Calculated properties

crystal	space group	system	functional	calculated bandgap [eV]
BeSnCTe	I2$_{1}$2$_{1}$2$_{1}$, #24	-	r2SCAN+D3(BJ)	0.0
ZrTi$_{3}$S$_{8}$	C222, #21	(001) plane strained biaxially by -1%	r2SCAN	0.0